Relaxed structures from a DFT study of Y on Al's site at the threading edge (a-type) dislocation in AlN (P63mc)

They can include metastable forms and reference structures, such as a clean host or a free molecule. Learned potentials proposed many of the starting structures, and made any amorphous part.

The defect in the dipole's cell (Al339N340Y, charge -1, net moment 1 μB), relaxed in r2SCAN:
680
Lattice="26.4386 0 -0.0002 1.6211 26.9622 -0.0001 0 0 9.9566" pbc="T T T"
Al 23.471 19.027 0.027
Al 20.979 19.076 0.003
Al 26.305 19.311 0.004
Al 24.021 21.844 0.013
Al 20.203 21.93 0
N 8.985 9.061 1.824
N 22.198 16.197 1.832
N 20.863 19.017 1.833
N 18.91 0.188 1.899
N 22.18 0.157 1.902
N 25.497 0.281 1.899
N 2.376 0.437 1.899
N 15.588 0.369 1.896
N 5.692 0.603 1.9
N 12.27 0.565 1.898
N 8.98 0.668 1.9
N 20.562 2.823 1.895
N 23.799 2.836 1.898
N 0.64 2.948 1.899
N 17.319 2.901 1.897
N 3.955 3.112 1.9
N 14.018 3.076 1.899
N 7.314 3.312 1.903
N 10.664 3.297 1.902
N 19.004 5.519 1.894
N 22.182 5.482 1.893
N 25.372 5.526 1.896
N 15.8 5.637 1.899
N 2.162 5.654 1.901
N 5.459 5.87 1.909
N 12.519 5.854 1.907
N 8.983 6.25 1.935
N 20.658 8.189 1.884
N 23.722 8.186 1.885
N 17.615 8.284 1.884
N 26.776 8.28 1.887
N 3.338 8.468 1.884
N 14.628 8.466 1.881
N 11.756 8.745 1.859
N 6.211 8.756 1.86
N 22.193 10.883 1.874
N 25.18 10.94 1.878
N 19.211 10.954 1.874
N 1.688 11.124 1.881
N 16.272 11.141 1.877
N 4.591 11.375 1.876
N 13.372 11.377 1.873
N 7.487 11.621 1.861
N 10.481 11.62 1.86
N 20.716 13.604 1.86
N 23.675 13.589 1.865
N 17.804 13.813 1.869
N 26.595 13.779 1.876
N 3.061 14.027 1.881
N 14.897 14.043 1.874
N 5.989 14.237 1.875
N 11.974 14.242 1.872
N 8.982 14.31 1.872
N 25.087 16.405 1.865
N 19.313 16.456 1.85
N 1.534 16.686 1.883
N 16.42 16.716 1.87
N 4.476 16.88 1.881
N 13.48 16.895 1.874
N 7.471 16.982 1.879
N 10.487 16.987 1.877
N 23.546 18.992 1.86
N 26.358 19.335 1.881
N 18.029 19.371 1.855
N 2.877 19.515 1.884
N 15.063 19.546 1.871
N 5.909 19.632 1.885
N 12.037 19.649 1.879
N 8.974 19.679 1.883
N 20.083 21.942 1.855
N 24.247 21.919 1.885
N 16.896 22.122 1.868
N 27.43 22.064 1.893
N 4.195 22.22 1.892
N 7.381 22.314 1.891
N 10.551 22.332 1.888
N 13.717 22.267 1.883
N 22.159 24.397 1.911
N 18.759 24.638 1.889
N 25.563 24.588 1.9
N 2.432 24.737 1.898
N 15.457 24.824 1.891
N 5.715 24.889 1.896
N 8.966 24.973 1.895
N 12.201 24.952 1.893
Al 22.193 17.931 2.435
Y 22.183 20.852 2.382
Al 18.446 21.137 2.432
Al 18.93 1.997 2.474
Al 22.177 1.965 2.476
Al 25.461 2.07 2.479
Al 2.327 2.226 2.479
Al 15.636 2.164 2.475
Al 5.662 2.403 2.478
Al 12.31 2.368 2.476
Al 8.986 2.481 2.477
Al 20.585 4.621 2.478
Al 23.783 4.633 2.479
Al 0.574 4.737 2.482
Al 17.379 4.699 2.478
Al 3.848 4.897 2.484
Al 14.123 4.867 2.481
Al 7.212 5.103 2.501
Al 10.774 5.087 2.503
Al 19.105 7.316 2.481
Al 22.188 7.279 2.481
Al 25.278 7.322 2.483
Al 1.908 7.444 2.487
Al 16.053 7.431 2.483
Al 4.905 7.633 2.489
Al 13.064 7.621 2.486
Al 7.727 7.937 2.495
Al 10.237 7.928 2.494
Al 20.682 9.981 2.478
Al 23.701 9.978 2.48
Al 17.688 10.082 2.479
Al 26.705 10.074 2.483
Al 3.221 10.265 2.483
Al 14.744 10.268 2.478
Al 6.121 10.53 2.479
Al 11.846 10.523 2.476
Al 8.984 10.76 2.476
Al 19.21 12.741 2.473
Al 22.191 12.664 2.473
Al 25.18 12.724 2.478
Al 1.676 12.92 2.481
Al 16.287 12.941 2.473
Al 4.585 13.163 2.481
Al 13.379 13.168 2.475
Al 7.502 13.372 2.482
Al 10.464 13.372 2.48
Al 20.697 15.374 2.462
Al 23.686 15.355 2.471
Al 17.804 15.609 2.467
Al 26.598 15.568 2.479
Al 3.058 15.821 2.482
Al 14.902 15.84 2.473
Al 5.997 16.012 2.482
Al 11.964 16.018 2.478
Al 8.981 16.08 2.481
Al 19.376 18.245 2.462
Al 25.023 18.19 2.466
Al 1.447 18.483 2.483
Al 16.5 18.517 2.465
Al 4.421 18.665 2.481
Al 13.527 18.683 2.473
Al 7.452 18.764 2.479
Al 10.5 18.769 2.477
Al 25.866 21.092 2.455
Al 2.635 21.29 2.472
Al 15.268 21.327 2.459
Al 5.811 21.415 2.475
Al 12.117 21.434 2.47
Al 8.969 21.463 2.474
Al 20.361 23.681 2.454
Al 23.962 23.654 2.47
Al 27.258 23.839 2.472
Al 17.06 23.9 2.46
Al 4.107 24.002 2.475
Al 7.357 24.102 2.475
Al 10.577 24.121 2.473
Al 13.8 24.054 2.468
Al 22.16 26.243 2.471
Al 18.83 26.423 2.469
Al 25.491 26.367 2.477
Al 2.37 26.522 2.476
Al 15.513 26.617 2.47
Al 5.684 26.681 2.476
Al 12.227 26.75 2.472
Al 8.967 26.771 2.474
N 7.696 7.845 4.347
N 10.269 7.838 4.347
N 8.984 10.729 4.333
N 23.688 15.34 4.349
N 20.687 15.35 4.342
N 22.164 17.929 4.292
N 25.05 18.15 4.34
N 19.354 18.219 4.341
N 18.342 21.146 4.346
N 18.926 2.02 4.386
N 22.18 1.986 4.387
N 25.461 2.094 4.388
N 15.634 2.189 4.387
N 2.329 2.256 4.389
N 5.666 2.432 4.393
N 12.303 2.397 4.391
N 8.986 2.505 4.393
N 20.586 4.633 4.382
N 23.784 4.648 4.383
N 17.382 4.713 4.384
N 0.57 4.754 4.385
N 3.844 4.919 4.39
N 14.126 4.886 4.388
N 7.227 5.135 4.397
N 10.755 5.121 4.396
N 19.11 7.313 4.373
N 22.189 7.278 4.374
N 25.274 7.321 4.375
N 1.894 7.436 4.374
N 16.067 7.421 4.372
N 4.874 7.608 4.367
N 13.095 7.595 4.366
N 20.68 9.969 4.366
N 23.703 9.967 4.368
N 17.682 10.064 4.367
N 26.711 10.06 4.37
N 3.228 10.244 4.37
N 14.738 10.245 4.368
N 6.125 10.5 4.359
N 11.841 10.493 4.358
N 22.191 12.648 4.358
N 19.198 12.72 4.359
N 25.19 12.707 4.363
N 1.694 12.896 4.369
N 16.272 12.917 4.364
N 4.601 13.139 4.368
N 13.363 13.143 4.364
N 7.51 13.351 4.357
N 10.456 13.35 4.355
N 26.615 15.541 4.365
N 17.79 15.584 4.357
N 3.073 15.799 4.371
N 14.887 15.816 4.363
N 6.007 15.996 4.368
N 11.953 16.001 4.363
N 8.98 16.067 4.365
N 1.456 18.462 4.374
N 16.485 18.494 4.358
N 4.425 18.656 4.375
N 13.517 18.671 4.367
N 7.453 18.759 4.373
N 10.496 18.763 4.371
N 25.894 21.088 4.393
N 2.637 21.298 4.389
N 15.244 21.333 4.373
N 5.811 21.423 4.383
N 12.11 21.44 4.376
N 8.967 21.471 4.379
N 20.402 23.668 4.372
N 23.908 23.659 4.396
N 17.054 23.932 4.38
N 27.254 23.867 4.392
N 4.109 24.027 4.388
N 7.358 24.122 4.385
N 10.576 24.139 4.382
N 13.795 24.075 4.381
N 22.157 26.269 4.39
N 18.833 26.442 4.385
N 25.485 26.385 4.393
N 2.373 26.554 4.389
N 15.507 26.649 4.385
N 5.688 26.71 4.389
N 8.969 26.795 4.388
N 12.224 26.775 4.386
N 22.744 20.671 4.763
Al 5.444 5.878 4.943
Al 12.533 5.859 4.942
Al 8.982 6.306 4.864
Al 8.985 9.003 4.946
Al 23.526 18.956 4.942
Al 20.888 19.112 4.919
Al 18.045 19.359 4.95
Al 18.907 0.207 4.959
Al 22.18 0.175 4.962
Al 25.492 0.298 4.968
Al 15.591 0.386 4.961
Al 2.374 0.463 4.967
Al 5.692 0.625 4.964
Al 12.27 0.586 4.961
Al 8.981 0.686 4.962
Al 20.563 2.837 4.963
Al 17.319 2.919 4.961
Al 23.799 2.854 4.964
Al 0.637 2.969 4.965
Al 3.952 3.136 4.963
Al 14.02 3.097 4.96
Al 7.314 3.336 4.956
Al 10.665 3.322 4.955
Al 19.009 5.528 4.962
Al 22.183 5.492 4.964
Al 25.367 5.538 4.964
Al 15.812 5.645 4.958
Al 2.15 5.666 4.961
Al 20.659 8.188 4.966
Al 23.721 8.187 4.967
Al 17.619 8.278 4.966
Al 26.772 8.277 4.969
Al 3.33 8.455 4.97
Al 14.636 8.451 4.966
Al 6.215 8.721 4.96
Al 11.753 8.71 4.959
Al 19.206 10.947 4.966
Al 22.192 10.879 4.967
Al 25.183 10.934 4.969
Al 1.696 11.109 4.97
Al 16.266 11.125 4.965
Al 4.602 11.353 4.968
Al 13.362 11.354 4.964
Al 7.498 11.593 4.966
Al 10.47 11.591 4.964
Al 20.711 13.601 4.962
Al 23.675 13.589 4.966
Al 17.796 13.801 4.961
Al 26.605 13.764 4.97
Al 3.074 14.007 4.97
Al 14.887 14.023 4.963
Al 6.001 14.218 4.97
Al 11.963 14.222 4.966
Al 8.983 14.295 4.967
Al 22.186 16.23 4.952
Al 25.086 16.396 4.969
Al 19.32 16.457 4.957
Al 1.537 16.667 4.971
Al 16.419 16.699 4.957
Al 4.48 16.866 4.973
Al 13.477 16.88 4.965
Al 7.473 16.973 4.971
Al 10.486 16.977 4.968
Al 26.329 19.31 4.977
Al 2.863 19.505 4.977
Al 15.072 19.536 4.964
Al 5.904 19.629 4.973
Al 12.039 19.644 4.967
Al 8.974 19.677 4.97
Al 24.19 21.848 4.992
Al 20.003 21.874 4.987
Al 16.874 22.135 4.966
Al 27.411 22.07 4.976
Al 4.187 22.231 4.972
Al 7.378 22.325 4.969
Al 10.55 22.34 4.966
Al 13.714 22.275 4.964
Al 22.156 24.423 4.954
Al 18.772 24.632 4.964
Al 25.536 24.578 4.973
Al 2.424 24.758 4.969
Al 15.459 24.844 4.96
Al 5.713 24.91 4.968
Al 8.966 24.989 4.965
Al 12.202 24.968 4.963
N 11.756 8.745 6.838
N 6.211 8.755 6.838
N 8.985 9.061 6.803
N 7.488 11.621 6.84
N 10.481 11.62 6.839
N 20.721 13.618 6.839
N 23.673 13.597 6.842
N 22.204 16.236 6.812
N 25.087 16.415 6.847
N 19.344 16.505 6.841
N 16.43 16.722 6.846
N 23.573 18.996 6.812
N 20.974 19.174 6.783
N 18.057 19.387 6.833
Al 22.511 20.569 6.764
N 20.111 21.934 6.823
N 18.91 0.193 6.876
N 22.179 0.157 6.878
N 25.489 0.268 6.88
N 2.373 0.434 6.878
N 15.59 0.368 6.875
N 5.691 0.602 6.879
N 12.271 0.565 6.877
N 8.98 0.668 6.879
N 20.563 2.823 6.874
N 23.799 2.835 6.876
N 0.637 2.943 6.878
N 17.319 2.902 6.875
N 3.954 3.11 6.879
N 14.018 3.076 6.877
N 7.314 3.312 6.881
N 10.665 3.297 6.881
N 19.004 5.52 6.872
N 22.183 5.483 6.871
N 25.372 5.526 6.874
N 15.801 5.638 6.877
N 2.161 5.653 6.879
N 5.458 5.869 6.887
N 12.52 5.854 6.886
N 8.983 6.25 6.913
N 20.658 8.191 6.862
N 23.722 8.188 6.863
N 17.616 8.287 6.862
N 26.776 8.28 6.865
N 3.337 8.468 6.862
N 14.629 8.468 6.86
N 22.193 10.887 6.853
N 25.179 10.943 6.856
N 19.213 10.96 6.853
N 1.687 11.124 6.86
N 16.276 11.147 6.856
N 4.591 11.375 6.854
N 13.373 11.378 6.851
N 17.813 13.83 6.851
N 26.594 13.781 6.856
N 3.061 14.027 6.859
N 14.901 14.046 6.852
N 5.989 14.237 6.854
N 11.976 14.242 6.85
N 8.983 14.31 6.85
N 1.534 16.686 6.86
N 4.475 16.88 6.86
N 13.485 16.896 6.853
N 7.472 16.983 6.858
N 10.489 16.987 6.856
N 26.356 19.331 6.859
N 2.875 19.515 6.863
N 15.078 19.544 6.853
N 5.908 19.632 6.864
N 12.042 19.648 6.859
N 8.976 19.678 6.862
N 24.108 21.832 6.911
N 16.907 22.12 6.871
N 27.397 22.054 6.883
N 4.187 22.218 6.874
N 7.379 22.314 6.87
N 10.551 22.331 6.868
N 13.721 22.265 6.867
N 22.156 24.417 6.874
N 25.528 24.545 6.886
N 18.771 24.633 6.873
N 2.423 24.73 6.878
N 15.46 24.823 6.87
N 5.713 24.888 6.876
N 8.965 24.972 6.874
N 12.202 24.951 6.872
Al 20.711 15.392 7.441
Al 23.683 15.365 7.447
Al 17.826 15.637 7.444
Al 14.912 15.844 7.45
Al 22.212 17.975 7.433
Al 19.462 18.328 7.409
Al 16.529 18.522 7.441
Al 18.498 21.147 7.418
Al 15.279 21.325 7.444
Al 20.41 23.649 7.417
Al 17.072 23.902 7.438
Al 13.803 24.053 7.447
Al 22.159 26.247 7.444
Al 18.836 26.418 7.447
Al 15.515 26.616 7.449
Al 18.929 1.999 7.452
Al 22.179 1.964 7.454
Al 25.456 2.062 7.456
Al 2.326 2.223 7.458
Al 15.637 2.163 7.453
Al 5.661 2.403 7.457
Al 12.31 2.368 7.455
Al 8.986 2.481 7.456
Al 20.585 4.621 7.456
Al 23.784 4.633 7.457
Al 0.572 4.734 7.46
Al 17.379 4.7 7.456
Al 3.847 4.896 7.462
Al 14.123 4.867 7.459
Al 7.212 5.103 7.48
Al 10.775 5.087 7.481
Al 19.106 7.318 7.459
Al 22.188 7.279 7.459
Al 25.278 7.322 7.461
Al 1.908 7.444 7.465
Al 16.053 7.433 7.461
Al 4.905 7.633 7.467
Al 13.065 7.622 7.464
Al 7.727 7.937 7.474
Al 10.238 7.928 7.472
Al 20.683 9.984 7.456
Al 23.701 9.98 7.458
Al 17.69 10.085 7.457
Al 26.704 10.075 7.461
Al 3.221 10.265 7.461
Al 14.746 10.271 7.456
Al 6.121 10.53 7.457
Al 11.847 10.524 7.454
Al 8.984 10.76 7.454
Al 22.192 12.669 7.451
Al 25.177 12.727 7.457
Al 19.215 12.75 7.451
Al 1.676 12.921 7.46
Al 16.294 12.951 7.452
Al 4.585 13.163 7.459
Al 13.382 13.17 7.453
Al 7.502 13.372 7.46
Al 10.465 13.372 7.458
Al 26.597 15.57 7.459
Al 3.058 15.822 7.46
Al 5.997 16.012 7.461
Al 11.968 16.019 7.456
Al 8.982 16.081 7.459
Al 25.03 18.192 7.464
Al 1.447 18.482 7.461
Al 4.42 18.666 7.46
Al 13.537 18.683 7.451
Al 7.452 18.764 7.458
Al 10.503 18.769 7.455
Al 25.827 21.067 7.456
Al 2.621 21.287 7.453
Al 5.808 21.414 7.454
Al 12.12 21.433 7.45
Al 8.969 21.463 7.454
Al 23.877 23.611 7.454
Al 27.242 23.831 7.454
Al 4.103 24.001 7.454
Al 7.356 24.102 7.454
Al 10.578 24.121 7.452
Al 25.476 26.343 7.453
Al 2.366 26.516 7.456
Al 5.683 26.679 7.454
Al 12.228 26.749 7.451
Al 8.967 26.77 7.453
N 16.067 7.422 9.35
N 4.874 7.608 9.346
N 13.095 7.595 9.344
N 7.696 7.845 9.325
N 10.269 7.838 9.325
N 20.68 9.97 9.344
N 23.704 9.968 9.346
N 17.683 10.066 9.345
N 26.711 10.06 9.348
N 3.227 10.245 9.349
N 14.74 10.247 9.345
N 6.125 10.5 9.337
N 11.842 10.494 9.336
N 8.984 10.73 9.312
N 22.192 12.648 9.336
N 19.2 12.723 9.336
N 25.191 12.705 9.341
N 1.691 12.9 9.348
N 16.276 12.924 9.341
N 4.6 13.14 9.346
N 13.366 13.145 9.342
N 7.51 13.351 9.335
N 10.456 13.351 9.334
N 23.695 15.331 9.322
N 20.695 15.354 9.317
N 17.806 15.603 9.331
N 26.606 15.554 9.344
N 3.069 15.801 9.35
N 14.895 15.82 9.341
N 6.005 15.997 9.346
N 11.957 16.002 9.342
N 8.981 16.068 9.343
N 22.206 17.912 9.279
N 25.001 18.186 9.336
N 19.433 18.271 9.293
N 16.522 18.501 9.336
N 13.533 18.673 9.345
N 10.501 18.764 9.349
N 18.517 21.139 9.348
N 18.926 2.024 9.365
N 22.182 1.989 9.366
N 25.46 2.091 9.365
N 15.634 2.189 9.365
N 2.329 2.254 9.367
N 5.666 2.431 9.371
N 12.304 2.395 9.37
N 8.986 2.504 9.371
N 20.586 4.634 9.36
N 23.785 4.648 9.361
N 17.382 4.715 9.362
N 0.57 4.753 9.363
N 3.843 4.919 9.368
N 14.126 4.886 9.366
N 7.226 5.134 9.375
N 10.755 5.12 9.374
N 19.11 7.313 9.351
N 22.189 7.279 9.352
N 25.274 7.321 9.353
N 1.894 7.436 9.352
N 1.438 18.464 9.352
N 4.418 18.657 9.354
N 7.452 18.76 9.352
N 25.802 21.074 9.375
N 2.613 21.295 9.366
N 15.29 21.329 9.353
N 5.806 21.423 9.361
N 12.124 21.439 9.356
N 8.97 21.471 9.358
N 20.432 23.703 9.351
N 23.866 23.661 9.374
N 17.074 23.926 9.356
N 27.24 23.86 9.369
N 4.104 24.024 9.366
N 7.358 24.121 9.363
N 10.579 24.137 9.361
N 13.804 24.071 9.359
N 22.159 26.284 9.37
N 18.836 26.446 9.363
N 25.479 26.378 9.367
N 2.369 26.549 9.367
N 15.511 26.643 9.364
N 5.687 26.708 9.367
N 8.969 26.794 9.366
N 12.226 26.772 9.365
Al 8.982 6.306 9.842
N 22.291 20.723 9.753
Al 18.907 0.213 9.938
Al 22.182 0.179 9.94
Al 25.488 0.294 9.943
Al 15.592 0.386 9.938
Al 2.372 0.461 9.944
Al 5.692 0.624 9.942
Al 12.272 0.584 9.939
Al 8.982 0.685 9.94
Al 20.563 2.839 9.941
Al 17.318 2.92 9.94
Al 23.8 2.855 9.942
Al 0.636 2.967 9.943
Al 3.951 3.135 9.941
Al 14.02 3.097 9.938
Al 7.314 3.336 9.934
Al 10.665 3.321 9.933
Al 19.009 5.528 9.94
Al 22.183 5.493 9.942
Al 25.368 5.539 9.942
Al 15.812 5.646 9.936
Al 2.15 5.666 9.939
Al 5.443 5.878 9.922
Al 12.534 5.86 9.92
Al 20.659 8.189 9.944
Al 23.721 8.187 9.945
Al 17.619 8.28 9.944
Al 26.772 8.277 9.947
Al 3.33 8.455 9.947
Al 14.636 8.452 9.944
Al 6.215 8.721 9.939
Al 11.753 8.71 9.937
Al 8.985 9.003 9.924
Al 19.206 10.948 9.943
Al 22.192 10.879 9.945
Al 25.184 10.934 9.948
Al 1.694 11.111 9.948
Al 16.267 11.129 9.942
Al 4.602 11.354 9.946
Al 13.363 11.356 9.943
Al 7.498 11.593 9.944
Al 10.47 11.592 9.942
Al 20.713 13.603 9.94
Al 23.678 13.585 9.945
Al 17.802 13.811 9.936
Al 26.601 13.772 9.947
Al 3.073 14.009 9.948
Al 14.889 14.025 9.941
Al 6.001 14.219 9.948
Al 11.964 14.223 9.944
Al 8.983 14.295 9.945
Al 22.2 16.215 9.932
Al 25.071 16.413 9.946
Al 19.34 16.48 9.922
Al 16.428 16.703 9.937
Al 13.481 16.881 9.943
Al 7.473 16.973 9.949
Al 10.488 16.977 9.946
Al 18.092 19.355 9.932
Al 15.094 19.533 9.94
Al 12.048 19.643 9.945
Al 8.975 19.677 9.948
Al 16.947 22.124 9.93
Al 4.176 22.228 9.948
Al 7.377 22.323 9.946
Al 10.557 22.338 9.944
Al 13.737 22.27 9.939
Al 22.159 24.449 9.937
Al 18.783 24.635 9.931
Al 25.523 24.566 9.945
Al 2.417 24.752 9.947
Al 15.469 24.836 9.937
Al 5.711 24.907 9.945
Al 8.967 24.988 9.943
Al 12.206 24.964 9.94
Al 1.532 16.67 9.951
Al 4.478 16.866 9.951
Al 2.851 19.505 9.955
Al 5.9 19.629 9.951
Al 27.369 22.064 9.951
